DFT results

With DFT-PBEsol, we obtain for MnFeCoPt (P4mm) a C13 of 172.3 GPa, a C33 of 264.4 GPa, a C44 of 143.3 GPa, a max. atomic spin moment m_s of 2.867 Bohr magnetons and a VRH Poisson's ratio of 0.285.

Calculations on BiScSe3 (R3m) with rVV10 yield a C13 of 19.96 GPa, a C33 of 52.20 GPa, a C44 of 16.01 GPa and a VRH Poisson's ratio of 0.267.

Calculations on Zn2SiO4 (P-3m1) with DFT-PBEsol yield a C13 of 97.08 GPa, a C33 of 330.9 GPa, a C44 of 51.49 GPa and a VRH Poisson's ratio of 0.383.

With DFT-PBEsol, we obtain for Al3NiTi2 (P63/mmc) a C13 of 78.16 GPa, a C33 of 258.7 GPa, a C44 of 95.33 GPa, a max. atomic spin moment m_s of 0.496 Bohr magnetons, a VRH Poisson's ratio of 0.211 and a v_L (polycrystal) of 7.629 km s⁻¹.

With CAM-B3LYP+SOC, we obtain for W2InScO8 (P-3m1) a C13 of 12.33 GPa, a C33 of 24.39 GPa, a C44 of 11.71 GPa and a VRH Poisson's ratio of 0.264.

Calculations on B2NP (P-4m2) with DFT-PBEsol yield a C13 of 125.9 GPa, a C33 of 477.5 GPa, a C44 of 236.9 GPa, a VRH Poisson's ratio of 0.157, an empirically estimated Vickers hardness of 31.83 GPa and a v_L (polycrystal) of 12.64 km s⁻¹.

With DFT-PBEsol, we obtain for MgSr2S3 (P-3m1) a C13 of 39.36 GPa, a C33 of 103.3 GPa, a C44 of 41.47 GPa, a VRH Poisson's ratio of 0.262, a v_L (polycrystal) of 5.449 km s⁻¹ and a polycrystalline transverse sound velocity of 3.094 km s⁻¹.

Calculations on Cd4MgS5 (I-4) with DFT-PBEsol yield a C13 of 54.57 GPa, a C33 of 73.89 GPa, a C44 of 26.19 GPa and a VRH Poisson's ratio of 0.369.

Calculations on Zn5MgSe4Te2 (P31m) with DFT-PBEsol yield a C13 of 33.84 GPa, a C33 of 104.2 GPa, a C44 of 19.28 GPa, a VRH Poisson's ratio of 0.318, a v_L (polycrystal) of 4.116 km s⁻¹ and a polycrystalline transverse sound velocity of 2.128 km s⁻¹.

With DFT-PBEsol, we obtain for Al2NiSr (R-3m) a C13 of 18.77 GPa, a C33 of 95.35 GPa, a C44 of 21.41 GPa, a VRH Poisson's ratio of 0.246, a v_L (polycrystal) of 5.216 km s⁻¹ and a polycrystalline transverse sound velocity of 3.026 km s⁻¹.

With DFT-PBEsol, we obtain for Al2GaBN4 (I-4) a C13 of 174.3 GPa, a C33 of 335.1 GPa, a C44 of 200.3 GPa, a VRH Poisson's ratio of 0.241, an empirically estimated Vickers hardness of 21.69 GPa and a v_L (polycrystal) of 9.994 km s⁻¹.

With DFT-PBEsol, we obtain for Fe3Mn (P63/mmc) (remark: doubtful) a C13 of 82.62 GPa, a C33 of 511.5 GPa, a C44 of 177.9 GPa, a max. atomic spin moment m_s of 1.084 Bohr magnetons, a VRH Poisson's ratio of 0.196 and a v_L (polycrystal) of 7.293 km s⁻¹.

With DFT-PBEsol, we obtain for Ni13Ti3 (P-6m2) a C13 of 131.5 GPa, a C33 of 394.8 GPa, a C44 of 78.82 GPa, a max. atomic spin moment m_s of 0.632 Bohr magnetons and a VRH Poisson's ratio of 0.311.

Calculations on Co4Rh3Ru5 (P3m1) with DFT-PBEsol yield a C13 of 165.2 GPa, a C33 of 517.8 GPa, a C44 of 118.7 GPa, a max. atomic spin moment m_s of 1.700 Bohr magnetons and a VRH Poisson's ratio of 0.280.

Calculations on CrNb2ZrC4 (R3m) with DFT-PBEsol yield a C13 of 179.1 GPa, a C33 of 485.9 GPa, a C44 of 221.2 GPa, a max. atomic spin moment m_s of 1.468 Bohr magnetons, a VRH Poisson's ratio of 0.231 and a v_L (polycrystal) of 8.501 km s⁻¹.

With DFT (LDA), we obtain for HgCa2I4 (R-3m) a C13 of 9.58 GPa, a C33 of 21.28 GPa, a C44 of 7.58 GPa and a VRH Poisson's ratio of 0.270.

Calculations on CoGe (R-3m) with DFT-PBEsol yield a C13 of 147.8 GPa, a C33 of 227.3 GPa, a C44 of 25.77 GPa, a max. atomic spin moment m_s of 0.688 Bohr magnetons, a VRH Poisson's ratio of 0.421 and a v_L (polycrystal) of 4.822 km s⁻¹.

Calculations on SrCa2N2 (P-3m1) with DFT-PBEsol yield a C13 of 52.63 GPa, a C33 of 74.70 GPa, a C44 of 49.41 GPa, a VRH Poisson's ratio of 0.309, a v_L (polycrystal) of 5.521 km s⁻¹ and a polycrystalline transverse sound velocity of 2.905 km s⁻¹.

Calculations on GaMnTiC (P63mc) with DFT-PBEsol yield a C13 of 77.41 GPa, a C33 of 255.1 GPa, a C44 of 126.7 GPa, a max. atomic spin moment m_s of 0.800 Bohr magnetons, a VRH Poisson's ratio of 0.209 and a v_L (polycrystal) of 6.549 km s⁻¹.

With DFT-PBEsol, we obtain for HfK2H6 (P-62m) a C13 of 12.25 GPa, a C33 of 123.4 GPa, a C44 of 18.89 GPa, a VRH Poisson's ratio of 0.238, a v_L (polycrystal) of 4.286 km s⁻¹ and a polycrystalline transverse sound velocity of 2.511 km s⁻¹.

Calculations on Sb2S2Te (R-3m) with PBEsol+D3 (remark: doubtful: it relaxed to a cell whose proportions differ from the given one's by over 8%) yield a C13 of 36.94 GPa, a C33 of 70.31 GPa, a C44 of 49.42 GPa and a VRH Poisson's ratio of 0.253.

Calculations on NiPdCo4 (P3m1) with DFT-PBEsol yield a C13 of 135.0 GPa, a C33 of 415.0 GPa, a C44 of 81.49 GPa, a max. atomic spin moment m_s of 1.773 Bohr magnetons, a VRH Poisson's ratio of 0.309 and a v_L (polycrystal) of 6.092 km s⁻¹.

Calculations on Ti3CrN4 (R-3m) with DFT-PBEsol yield a C13 of 186.2 GPa, a C33 of 481.0 GPa, a C44 of 219.1 GPa, a max. atomic spin moment m_s of 1.939 Bohr magnetons, a VRH Poisson's ratio of 0.233 and a v_L (polycrystal) of 9.799 km s⁻¹.

With DFT-PBEsol, we obtain for GaSiO3 (P-31m) a C13 of 69.82 GPa, a C33 of 210.4 GPa, a C44 of 41.64 GPa, a VRH Poisson's ratio of 0.286, a v_L (polycrystal) of 7.684 km s⁻¹ and a polycrystalline transverse sound velocity of 4.205 km s⁻¹.

With DFT-PBEsol, we obtain for Cu2CdSiS4 (I-42m) a C13 of 70.99 GPa, a C33 of 104.7 GPa, a C44 of 41.24 GPa, a VRH Poisson's ratio of 0.339, a v_L (polycrystal) of 5.368 km s⁻¹ and a polycrystalline transverse sound velocity of 2.651 km s⁻¹.

Calculations on IrPbKH6 (P3m1) with DFT-PBEsol yield a C13 of 6.50 GPa, a C33 of 18.63 GPa, a C44 of 4.34 GPa and a VRH Poisson's ratio of 0.284.

Calculations on Ni2Pd2CoFe5 (P4/mmm) with DFT (r2SCAN) yield a C13 of 155.1 GPa, a C33 of 264.4 GPa, a C44 of 104.1 GPa, a max. atomic spin moment m_s of 3.259 Bohr magnetons and a VRH Poisson's ratio of 0.311.

Calculations on In2Ga4P5As (P3m1) with DFT (LDA) yield a C13 of 41.18 GPa, a C33 of 162.1 GPa, a C44 of 39.77 GPa, a VRH Poisson's ratio of 0.262 and an empirically estimated Vickers hardness of 6.770 GPa.

With DFT-PBEsol, we obtain for AuRhMg2 (P4/mmm) a C13 of 84.34 GPa, a C33 of 173.8 GPa, a C44 of 67.77 GPa and a VRH Poisson's ratio of 0.310.

Calculations on AlIn4CuSe8 (P-42m) with BEEF-vdW yield a C13 of 20.04 GPa, a C33 of 39.18 GPa, a C44 of 21.79 GPa and a VRH Poisson's ratio of 0.248.

Calculations on Fe3VTa2 (P63/mmc) with DFT-PBEsol yield a C13 of 171.7 GPa, a C33 of 265.6 GPa, a C44 of 73.35 GPa, a max. atomic spin moment m_s of 0.836 Bohr magnetons, a VRH Poisson's ratio of 0.336 and a v_L (polycrystal) of 5.249 km s⁻¹.

With DFT-PBEsol, we obtain for Cu2MnMgS4 (I-42m) a C13 of 71.12 GPa, a C33 of 95.54 GPa, a C44 of 17.89 GPa, a max. atomic spin moment m_s of 2.927 Bohr magnetons, a VRH Poisson's ratio of 0.410 and a v_L (polycrystal) of 5.158 km s⁻¹.